Calculated properties

According to r2SCAN meta-GGA, an In atom (bonded to 5 O; 3.93 Å from the defect) at interstitial H (charge +1; as a hydroxyl; nearest metals Ga at 2.5 Å, In at 2.6 Å, In at 2.8 Å, Zn at 2.8 Å and Ga at 2.8 Å) in InGaZnO4 in the amorphous state (remark: such values missed their lab check, which had only other elements; a learned potential made the glass) has a QCC C_Q for In-115 of 443 MHz and a quadrupolar asymmetry of 0.23.

According to HSE06 on r2SCAN geometries, an In atom (bonded to 5 O; 3.92 Å from the defect) at an O vacancy (charge 0; the missing O was bonded to 2 In and 2 Ga; nearest metals Ga at 1.8 Å, In at 1.9 Å, Ga at 2.2 Å, In at 2.7 Å and Ga at 3.3 Å) in amorphous InGaO_x (In/Ga = 3/1) (remark: such values missed their lab check, which had only other elements; a learned potential made the glass; it may ionize in a larger cell) has a QCC C_Q for In-115 of -217 MHz.